DFT results

Q: What does HSE06 (relaxed in HSE06) give for interstitial hydrogen in amorphous InGaZnO4 quenched at 270 K/ps (sample #5 (168 atoms), Fermi level at the CBM, relative to ½H2) (remark: a learned potential made the glass; the activation energy is too high, to judge by measurements)?
A: The formation plus migration energy for long-range diffusion, from the lowest-energy site, charge state +1 is 0.02 eV.

Q: What does DFT (r2SCAN) give for interstitial H in amorphous In-Ga-Sn-Zn oxide (In:Ga:Sn:Zn = 2:1:1:2) (sample #1 (145 atoms), Fermi level at the CBM, relative to ½H2) (remark: a learned potential made the glass; the activation energy is too high, to judge by measurements on In-Ga-Zn oxides)?
A: The formation plus migration energy for long-range diffusion, from the lowest-energy site, charge state +1 is 0.17 eV.

Q: What does hybrid DFT (HSE06) give for H at an interstitial site in amorphous In-Ti oxide (In:Ti = 5:1 at. ratio) (sample #5 (155 atoms), Fermi level at the CBM, relative to ½H2) (remark: a learned potential made the glass; the activation energy is too high, to judge by measurements on In-Ga-Zn oxides)?
A: The formation plus migration energy for long-range diffusion, from the lowest-energy site, charge state +1 is 0.26 eV.